Formula	Symmetry	Functional	Remark	Alloy formation enthalpy from the Fmm2 parent compounds Ta₃NbC₄ and NbMo₃C₄ [meV atom⁻¹]
TaNbMo₂C₄	Cm	r2SCAN+SOC	doubtful: it includes the strain energy of another functional's geometry	-0.733
Ta₅Nb₂MoC₈	Pm	r2SCAN+SOC	doubtful: it includes the strain energy of another functional's geometry	3.186